Simulation summary

Se substituting for C (Se_C) in 3C-SiC (charge +2) was studied in r2SCAN + T-matrix (remark: not checked against measurements; the defect's scattering is probably a little low; a charged defect's resonance can depend on the cell's size), where its lowest resonance frequency of phonon scattering from scattering phase shifts, sharp and broad resonances alike equals 5.5 THz.